First-principles data

- the reaction CH3OH* → CH3O* + H* on Ru(0001) precovered with 2.0 CH2CHCHCH2 per nm², 1.02 nm² cell: rev-vdW-DF2 (remark: this method missed its lab check on clean surfaces' barriers; it binds differently on the clean surface) difference in gas-referenced transition-state energy between the covered and clean surfaces (covered − clean) -0.02 eV